DFT results

crystal & case & functional & remark & result \\
\hline
a-InGaZnO4 at a low density of 5.24 g/cm³ & In atom (neighbours O at 2.09, 2.12, 2.20, 2.22 and 2.44 Å; nearest metal In at 3.17 Å; 4.61 Å from the defect) at an O vacancy holding one H (charge 0; as H on metal; the missing O was bonded to 2 Ga and 1 Zn; nearest metals Zn at 1.8 Å, Ga at 2.0 Å, Ga at 2.8 Å, Ga at 3.7 Å and Ga at 4.0 Å) & r²SCAN & a learned potential made the glass; this form is never the stable one in HSE06 & s-orbital spin population in the atom's PAW sphere 0.002 electrons; p-projected spin density integrated over the atomic PAW sphere 0.000 electrons; atomic d spin population ρd within the PAW radius 0.000 electrons \\
amorphous indium-gallium oxide (2:1 In:Ga) & H atom (neighbours Ga at 1.60 Å (which has 3 O), Ga at 2.05 Å (4 O); nearest O at 2.52 and 2.68 Å) at an O vacancy holding one H (charge 0; as H on metal; the missing O was bonded to 2 In and 2 Ga; nearest metals Ga at 1.9 Å, Ga at 2.1 Å, In at 2.2 Å, In at 2.6 Å and Ga at 3.4 Å) & r²SCAN & a learned potential made the glass; the structure isn't a minimum in HSE06; it may ionize in a larger cell; this form is never the stable one in HSE06 & s-orbital spin population in the atom's PAW sphere 0.008 electrons \\